DFT results

At the RPBE level, the (210) surface of NbSi [Pnma] (remark: on (210), next to Nb and Si) shows a barrier to splitting gaseous N2 in RPBE of 1.89 eV, a barrier to splitting adsorbed N2 in RPBE of 2.19 eV, a transition-state energy for splitting N2 in RPBE of 1.886 eV and an energy of N2's fragments side by side in RPBE of 0.07 eV.
At the r2SCAN, with a core hole level, Al2 In1 N3 [Cmc2<sub>1</sub>] (element: N) shows a mean N 1s binding energy with a core hole of 394.73 eV and a range of the N 1s binding energies over the sites of 0.02 eV.